{"formula": "Cs2PbSnBr6", "sg": "P4/mmm", "xc": "PET-OMat-S (machine-learned potential)", "formation energy [eV/atom]": -1.40}